Formula	Space group	Case	Theory	Remark	Result
Rb2SiSe3	No. 2	-	GGA-PBEsol	-	transverse speed of sound in a polycrystal 1.199 km/s; elastic Debye temperature 125.0 K
AgInSTe	No. 9	-	HSE	without LO-TO splitting	highest zone-center phonon 301 cm⁻¹
VNbMoP3 (vanadium niobium molybdenum phosphide)	No. 146	+0.8% isotropic strain within the (0001) plane	r²SCAN	without LO-TO splitting	highest zone-center phonon 410 cm⁻¹
Cu2GeTe3	Imm2	-2% biaxial strain in the (010) plane	r2SCAN-L	-	density of states within about 0.2 eV of the Fermi level 0.150 states/eV per atom
CdMgS2	R3m	-	r²SCAN	-	lowest optical phonon at the zone centre (negative if imaginary) 36.29 cm⁻¹
Mn3ZnS2Te2	No. 6	-	HSE	-	largest spin moment on one atom 4.526 μB
Ti3MoCo2	Fmm2	-	optB88-vdW	-	computed band gap 0.00 eV
NbWSe3Te	P3m1	-	optB88-vdW	-	volume 23.4 Å³ per atom
Be-Pt compound Be5Pt	No. 216	applied [001]–[110] shear of +1.12%	r²SCAN	without LO-TO splitting	highest zone-center phonon 896 cm⁻¹
ZrV2C2 (zirconium vanadium carbide)	No. 166	-	GGA-PBEsol	without LO-TO splitting	highest zone-center phonon 613 cm⁻¹
Cu3Ir4Ge2	P-3m1	-	HSE	-	computed band gap 0.00 eV
AcAg2BSe3S	P1	-	SevenNet-0 (machine-learned potential)	-	formation energy -0.75 eV per atom
ordered In0.25Ga0.25Al0.5P	No. 8	-4.5% isotropic strain within the (001) plane	r²SCAN	-	volume 20.5 Å³ per atom
Sn3SiGe4	Amm2	+1% biaxial strain in the (100) plane, other dimensions held	GGA-PBEsol	-	lowest optical phonon at the zone centre (negative if imaginary) 41.17 cm⁻¹
BeZn2CdSeTe3	Pm	-	HSE12	-	volume 27.0 Å³ per atom
Ti-Cu-Ru-Rh compound Ti8CuRuRh2	No. 139	-	HSE	-	density of states within about 0.4 eV of the Fermi level 0.433 states/eV per atom
GeSb2Se4	No. 166	-2.25% strain applied along the [0001] axis	LDA	-	lowest optical phonon at the zone centre (negative if imaginary) 46.75 cm⁻¹
BaPtSeO6	No. 149	-	GW (G0W0 from HSE06)	-	computed smallest direct gap 4.748 eV
HfZrGe2O8	I-4m2	+1.5% biaxial strain in the (100) plane	r²SCAN	without LO-TO splitting	highest zone-center phonon 892 cm⁻¹
In5NAs4	No. 160	-	GGA-PBEsol	-	formation energy -0.01 eV per atom
BaSr2NiS2O2	P1	-	HSE	-	largest spin moment on one atom 1.506 μB
YSc2InN4 (yttrium scandium indium nitride)	No. 65	(001) in-plane biaxial strain of +1%, no out-of-plane cell relaxation	r²SCAN	-	mean distance to the nearest neighbour 2.327 Å; shortest distance from Sc to its first shell of neighbours 2.331 Å; longest distance from Sc to its first shell of neighbours 2.368 Å
Ba-Au-Al compound BaAu2Al3	No. 191	-	BLYP	-	volume 23.1 Å³ per atom
ScSbSeTe2	No. 12	-	LDA	-	computed band gap 0.71 eV
CaTaIr	P4/nmm	on the lattice of CaHfIr	LDA	-	density of states within about 0.2 eV of the Fermi level 0.664 states/eV per atom
CaZn3Bi2N6	P1	-	PET-OMAD-S (machine-learned potential)	-	shear modulus (Hill average) 44.10 GPa; Young's modulus (Hill average) 117.3 GPa; highest zone-centre vibration of the computed cell 623.8 cm⁻¹; Poisson's ratio (Hill average) 0.330; longitudinal speed of sound in a polycrystal 4.984 km/s; transverse speed of sound in a polycrystal 2.511 km/s
Fr2CaTe2 (francium calcium telluride)	No. 72	-	GGA-PBEsol	-	lowest optical phonon at the zone centre (negative if imaginary) 26.26 cm⁻¹; mean electronic relative permittivity 4.291; long-wavelength refractive index (mean over directions) 2.071
ordered In0.2Ga0.8P0.4As0.6	No. 160	-2.4% isotropic strain within the (0001) plane	r2SCANh	-	computed band gap 1.70 eV
Ni6In2N (nickel indium nitride)	No. 225	-	r²SCAN	-	Poisson's ratio (Hill average) 0.356; longitudinal speed of sound in a polycrystal 5.224 km/s; transverse speed of sound in a polycrystal 2.470 km/s; elastic Debye temperature 362.4 K
BaSr2Ca3Mg6	C2/m	-	HISS+SOC	-	volume 35.6 Å³ per atom
ordered ZnSn0.5Si0.5N2	No. 82	+2% isotropic strain within the (001) plane	r²SCAN	-	energy relative to the unstrained cell 6.202 meV/atom; mean in-plane stress, positive in tension 4.128 GPa
CsKZrF6 (cesium potassium zirconium fluoride)	No. 149	-	GGA-PBEsol	-	volume 23.0 Å³ per atom